First-principles data

Within RPBE + Boltzmann transport, hcp elemental lead (remark: the phonons aren't converged; the lattice has imaginary phonons at 295 K in one or more functionals; the mean free path is too short for Boltzmann transport to be reliable) is found to have an EMFP at 295 K, ∥ a (ρλ product / phonon-limited resistivity) of 3.74 nm, a c-axis electron mean free path at 295 K, ρλ/ρph of 3.82 nm, a current-weighted electron mean free path along the a axis at 295 K of 4.17 nm and an electron mean free path along [001], weighted by contribution to the current, at 295 K of 4.67 nm.
Within PBEsol + Boltzmann transport, gamma-CuBe (remark: the same calculation in r2SCAN missed its lab check) is found to have an electron mean free path λ at 295 K, from the ρλ product and the phonon-limited resistivity of 15.8 nm and a current-weighted mean electron scattering length λ_mfp at 295 K of 16.5 nm.
Within PBEsol + Boltzmann transport, Ru2B3 (P63/mmc) (remark: the same calculation in r2SCAN missed its lab check) is found to have an EMFP at 295 K, ∥ a (ρλ product / phonon-limited resistivity) of 30.5 nm, a c-axis electron mean free path at 295 K, ρλ/ρph of 23.5 nm, a current-weighted electron mean free path along the a axis at 295 K of 33.7 nm and an electron mean free path along [001], weighted by contribution to the current, at 295 K of 26.0 nm.
Within r²SCAN + Boltzmann transport, LuRu intermetallic (Pm-3m) (remark: this method missed its lab check) is found to have an electron mean free path λ at 295 K, from the ρλ product and the phonon-limited resistivity of 10.1 nm and a current-weighted mean electron scattering length λ_mfp at 295 K of 11.7 nm.
Within r²SCAN + Boltzmann transport, AlB2-type magnesium diboride (remark: this method missed its lab check) is found to have an EMFP at 295 K, ∥ a (ρλ product / phonon-limited resistivity) of 13.5 nm, a c-axis electron mean free path at 295 K, ρλ/ρph of 18.4 nm, a current-weighted electron mean free path along the a axis at 295 K of 18.3 nm and an electron mean free path along [001], weighted by contribution to the current, at 295 K of 20.6 nm.
Within r²SCAN + Boltzmann transport, AgAuZn2 (Fm-3m) (remark: this method missed its lab check) is found to have an electron mean free path λ at 295 K, from the ρλ product and the phonon-limited resistivity of 13.1 nm and a current-weighted mean electron scattering length λ_mfp at 295 K of 13.9 nm.
Within RPBE + Boltzmann transport, OsSi (Pm-3m) (remark: the same calculation in r2SCAN missed its lab check) is found to have an electron mean free path λ at 295 K, from the ρλ product and the phonon-limited resistivity of 31.2 nm and a current-weighted mean electron scattering length λ_mfp at 295 K of 35.8 nm.
Within PBEsol + Boltzmann transport, the lutetium nickel silicide LuNi2Si2 (I4/mmm) (remark: the same calculation in r2SCAN missed its lab check) is found to have an EMFP at 295 K, ∥ a (ρλ product / phonon-limited resistivity) of 5.69 nm, a c-axis electron mean free path at 295 K, ρλ/ρph of 6.46 nm, a current-weighted electron mean free path along the a axis at 295 K of 6.76 nm and an electron mean free path along [001], weighted by contribution to the current, at 295 K of 7.38 nm.
Within r²SCAN + Boltzmann transport, Ti2AlN (P63/mmc) (remark: this method missed its lab check) is found to have an EMFP at 295 K, ∥ a (ρλ product / phonon-limited resistivity) of 8.59 nm, a c-axis electron mean free path at 295 K, ρλ/ρph of 6.03 nm, a current-weighted electron mean free path along the a axis at 295 K of 9.27 nm and an electron mean free path along [001], weighted by contribution to the current, at 295 K of 6.75 nm.
θ-TaN (P-6m2) was studied in RPBE + Boltzmann transport (remark: the same calculation in r2SCAN missed its lab check), where its EMFP at 295 K, ∥ a (ρλ product / phonon-limited resistivity) equals 60.8 nm, its c-axis electron mean free path at 295 K, ρλ/ρph equals 72.3 nm, its current-weighted electron mean free path along the a axis at 295 K equals 82.4 nm and its electron mean free path along [001], weighted by contribution to the current, at 295 K equals 90.8 nm.
Within PBEsol + Boltzmann transport, tetragonal Mo5Si3 (I4/mcm) (remark: the same calculation in r2SCAN missed its lab check; the mean free path is too short for Boltzmann transport to be reliable) is found to have an EMFP at 295 K, ∥ a (ρλ product / phonon-limited resistivity) of 3.63 nm, a c-axis electron mean free path at 295 K, ρλ/ρph of 3.38 nm, a current-weighted electron mean free path along the a axis at 295 K of 4.08 nm and an electron mean free path along [001], weighted by contribution to the current, at 295 K of 3.92 nm.
Within r²SCAN + Boltzmann transport, Ca2MgPd2 intermetallic (Immm) (remark: this method missed its lab check) is found to have an EMFP at 295 K, ∥ a (ρλ product / phonon-limited resistivity) of 21.1 nm, a b-axis electron mean free path at 295 K, ρλ/ρph of 19.4 nm, a c-axis electron mean free path at 295 K, ρλ/ρph of 19.7 nm, a current-weighted electron mean free path along the a axis at 295 K of 21.8 nm, a current-weighted electron mean free path along the b axis at 295 K of 20.5 nm and an electron mean free path along [001], weighted by contribution to the current, at 295 K of 21.6 nm.
Within r²SCAN + SOC + Boltzmann transport, LiRhAl2 intermetallic (Fm-3m) (remark: the same calculation in r2SCAN missed its lab check) is found to have an electron mean free path λ at 295 K, from the ρλ product and the phonon-limited resistivity of 9.68 nm and a current-weighted mean electron scattering length λ_mfp at 295 K of 10.5 nm.
Within PBEsol + Boltzmann transport, fcc gold is found to have an electron mean free path λ at 295 K, from the ρλ product and the phonon-limited resistivity of 35.6 nm and a current-weighted mean electron scattering length λ_mfp at 295 K of 36.8 nm.
MnP-type rhodium monosilicide was studied in PBEsol + Boltzmann transport (remark: the same calculation in r2SCAN missed its lab check), where its EMFP at 295 K, ∥ a (ρλ product / phonon-limited resistivity) equals 4.09 nm, its b-axis electron mean free path at 295 K, ρλ/ρph equals 6.02 nm, its c-axis electron mean free path at 295 K, ρλ/ρph equals 4.69 nm, its current-weighted electron mean free path along the a axis at 295 K equals 4.83 nm, its current-weighted electron mean free path along the b axis at 295 K equals 7.92 nm and its electron mean free path along [001], weighted by contribution to the current, at 295 K equals 5.13 nm.
Within r²SCAN + SOC + Boltzmann transport, L12 NbRu3 (remark: the same calculation in r2SCAN missed its lab check; the mean free path is too short for Boltzmann transport to be reliable) is found to have an electron mean free path λ at 295 K, from the ρλ product and the phonon-limited resistivity of 3.71 nm and a current-weighted mean electron scattering length λ_mfp at 295 K of 4.88 nm.
Within r²SCAN + SOC + Boltzmann transport, LaPt intermetallic (Cmcm) (remark: the same calculation in r2SCAN missed its lab check) is found to have an EMFP at 295 K, ∥ a (ρλ product / phonon-limited resistivity) of 5.49 nm, a b-axis electron mean free path at 295 K, ρλ/ρph of 5.91 nm, a c-axis electron mean free path at 295 K, ρλ/ρph of 5.82 nm, a current-weighted electron mean free path along the a axis at 295 K of 6.19 nm, a current-weighted electron mean free path along the b axis at 295 K of 6.42 nm and an electron mean free path along [001], weighted by contribution to the current, at 295 K of 6.22 nm.
Li2RhAl intermetallic (F-43m) was studied in r²SCAN + SOC + Boltzmann transport (remark: the same calculation in r2SCAN missed its lab check), where its electron mean free path λ at 295 K, from the ρλ product and the phonon-limited resistivity equals 12.8 nm and its current-weighted mean electron scattering length λ_mfp at 295 K equals 13.3 nm.
Within r²SCAN + Boltzmann transport, gamma-TiCu (P4/nmm) (remark: this method missed its lab check) is found to have an EMFP at 295 K, ∥ a (ρλ product / phonon-limited resistivity) of 6.01 nm, a c-axis electron mean free path at 295 K, ρλ/ρph of 6.24 nm, a current-weighted electron mean free path along the a axis at 295 K of 6.38 nm and an electron mean free path along [001], weighted by contribution to the current, at 295 K of 6.29 nm.
Pd3In intermetallic (Pm-3m) was studied in RPBE + Boltzmann transport (remark: the same calculation in r2SCAN missed its lab check), where its electron mean free path λ at 295 K, from the ρλ product and the phonon-limited resistivity equals 8.55 nm and its current-weighted mean electron scattering length λ_mfp at 295 K equals 11.1 nm.
CaCu4In intermetallic (F-43m) was studied in RPBE + Boltzmann transport (remark: the same calculation in r2SCAN missed its lab check), where its electron mean free path λ at 295 K, from the ρλ product and the phonon-limited resistivity equals 7.87 nm and its current-weighted mean electron scattering length λ_mfp at 295 K equals 8.92 nm.
Li2PtIn (F-43m) was studied in r²SCAN + Boltzmann transport (remark: this method missed its lab check), where its electron mean free path λ at 295 K, from the ρλ product and the phonon-limited resistivity equals 10.7 nm and its current-weighted mean electron scattering length λ_mfp at 295 K equals 11.5 nm.
Within RPBE + Boltzmann transport, Al (Fm-3m) is found to have an electron mean free path λ at 295 K, from the ρλ product and the phonon-limited resistivity of 20.0 nm and a current-weighted mean electron scattering length λ_mfp at 295 K of 21.3 nm.
Within RPBE + Boltzmann transport, niobium tin carbide MAX phase (P63/mmc) (remark: the same calculation in r2SCAN missed its lab check) is found to have an EMFP at 295 K, ∥ a (ρλ product / phonon-limited resistivity) of 7.04 nm, a c-axis electron mean free path at 295 K, ρλ/ρph of 6.19 nm, a current-weighted electron mean free path along the a axis at 295 K of 7.39 nm and an electron mean free path along [001], weighted by contribution to the current, at 295 K of 6.70 nm.